Q: What does r2SCAN give for a (021)-oriented surface of Pd3Sb (palladium antimonide) (Pmmn, No. 59)?
A: The workfunction is 4.75 eV.

Q: What does r2SCAN give for the (20-1) surface of Zr2CuGe2 (C2/m)?
A: The workfunction is 4.44 eV.

Task: estimate the r2SCAN+rVV10 result for a (100)-oriented surface of Ba3Pt4Sb4 (barium platinum antimonide) (Immm, No. 71).
Answer: workfunction 3.08 eV

Q: What does r2SCAN give for the (010) surface of Re2FeSi (Imm2)?
A: The workfunction is 5.02 eV.

Q: What does r2SCAN give for ReTeSe (100) (F-43m, No. 216)?
A: The workfunction is 4.66 eV.

Q: What does r2SCAN give for the (110) surface of ScRh4Si2 (Pnma)?
A: The workfunction is 4.23 eV.

When Fe2B (I4/mcm) is measured, the work function is 3.3 eV.
Q: What does RPBE give for tetragonal iron hemiboride (101)?
A: The workfunction is 4.04 eV.

Task: estimate the r2SCAN result for a (20-21)-oriented surface of SrCu3Si2 (strontium copper silicide) (P6/mmm, No. 191).
Answer: workfunction 3.05 eV

Q: What does r2SCAN give for the (210) surface of Y3Ge2 (P4/mbm)?
A: The workfunction is 2.71 eV.

Q: What does r2SCAN give for a (01-18)-oriented surface of Fe2Co4GaSi (iron cobalt gallium silicide) (R-3m, No. 166)?
A: The workfunction is 4.73 eV.

Task: estimate the PBEsol result for Cr3Si-type V3As (211).
Answer: workfunction 3.97 eV

Q: What does r2SCAN give for the (01-18) surface of PdAl4Si (R-3m)?
A: The workfunction is 4.27 eV.

Task: estimate the r2SCAN result for the (102) surface of Ta4GeB (P4/mcc).
Answer: workfunction 4.25 eV

Task: estimate the r2SCAN result for a (111)-oriented surface of Mn-Co-Al compound MnCoAl2 (I4/mmm, No. 139).
Answer: workfunction 4.25 eV

Task: estimate the r2SCAN result for a (011)-oriented surface of Er3Cu4Ge4 (erbium copper germanide) (Immm, No. 71).
Answer: workfunction 3.87 eV

Task: estimate the r2SCAN result for a (41-50)-oriented surface of La-Pd compound La3Pd4 (R-3, No. 148).
Answer: workfunction 2.96 eV

Q: What does r2SCAN give for a (104)-oriented surface of Ta-W compound Ta5W3 (P4/mmm, No. 123)?
A: The workfunction is 4.88 eV.

Q: What does PBEsol give for Hf4BN2 (10-14) (R-3m, No. 166)?
A: The workfunction is 3.64 eV.

Task: estimate the r2SCAN result for Zr5GeSb3 (11-20) (P6_3/mcm, No. 193).
Answer: workfunction 3.87 eV

Q: What does r2SCAN give for a (116)-oriented surface of TmCu2Ge2 (thulium copper germanide) (I4/mmm, No. 139)?
A: The workfunction is 4.15 eV.

Task: estimate the r2SCAN+rVV10 result for a (010)-oriented surface of ScSe3 (scandium selenide) (Cmcm, No. 63).
Answer: workfunction 5.34 eV

Task: estimate the r2SCAN result for a (211)-oriented surface of barite-type barium manganate(VI).
Answer: workfunction 5.48 eV

Task: estimate the r2SCAN result for a (110)-oriented surface of Sc-Ti-Ni compound Sc3TiNi4 (P4/mmm, No. 123) (NM calculation).
Answer: workfunction 3.60 eV

Q: What does r2SCAN+rVV10 give for a (10-11)-oriented surface of BiCo2O6 (bismuth cobalt oxide) (P-31m, No. 162)?
A: The workfunction is 6.56 eV.